| Formula | Space group | Case | Functional | Remark | Result |
|---|---|---|---|---|---|
| (0 1 0) ordered Sn0.5Ge0.5O2 surface | Cmmm | 13.3 Å thick film | HSE06@PBE | - | CBM depth below vacuum 6.56 eV |
| O5 Se1 Ti1 Zr1 | - | free-standing 2D crystal | PBEsol | doubtful | CBM depth below vacuum 5.91 eV |
| (10-10) Al1 Cd1 surface | R-3m | 5.1 Å thick film | PET-MAD-S 1.6 (machine-learned potential) | - | E_surf 0.50 J/m^2 |
| (1 1 0) thortveitite-type In2Si2O7 surface | - | 10.3 Å thick film | LDA | - | CBM depth below vacuum 5.16 eV |
| SnSiO4 | Cmmm | (010) surface, 9.7 Å film | HSE06@PBE | - | calculated bandgap energy 3.04 eV |
| CoPt3Ni2 | P4/mmm | (110) surface, 7.5 Å film | LDA | doubtful: it includes the strain energy of another functional's geometry | E_surf 2.86 J/m^2 |
| TaPO5 | P4/nmm | (100) surface, 9.7 Å film | vdW-DF-cx | - | calculated lowest direct band-gap energy E_dir 2.670 eV |
| CdHgPCl | R3m | sheet, 1 layer | PBE+D3(BJ) | doubtful: the k-mesh, or the interpolation on it, may be too coarse | vacuum work function 4.08 eV |
| Cd1 Mg1 O6 Sn2 | R3 | - | HSE06 | - | calculated bandgap energy 3.16 eV |
| W2MoSi6 | C222 | - | MACE-MPA-0 (machine-learned potential) | without LO-TO splitting | highest-frequency Γ mode without LO–TO splitting 430 cm⁻¹ |
| (1 1 0) zinc blende AlAs surface | F-43m | 14.2 Å thick film | PW91 | - | E_surf 0.73 J/m^2 |
| NiAu | R-3m | (10-10) surface, 6.5 Å film | PBE | - | average DOS within approximately ±0.2 eV of the Fermi level 1.500 states/eV per atom; spin polarization ratio near the Fermi energy -72.23 %; maximum atom-resolved spin moment 0.714 Bohr magnetons |
| (1 1 0) N4 Nb1 Ti3 surface | P4/mmm | 6.5 Å thick film | PBE | - | average nearest-neighbor distance ⟨d_NN⟩ 2.062 Å; vertical distance between the film's topmost and bottommost nuclei 4.638 Å; min. internuclear distance 1.989 Å |
| Bi1 Sb1 Se1 Te2 | C2/m | free-standing 2D crystal, layer count 2 | PBE+D3(BJ) | - | CBM depth below vacuum 4.47 eV |
| 4H-Ge | - | neutral Ge self-interstitial, 32-atom cell, μ_i = μ_i(pure element) | SevenNet-l3i5 (machine-learned potential) | - | formation energy 1.92 eV |
| Al3 Ga1 In2 N6 | P31m | Si on the Al site, 1 out of 9 | r2SCAN | - | calculated largest energy gap near the Fermi level 1.694 eV; calculated HOMO-LUMO energy gap ΔE_HL 0.000 eV |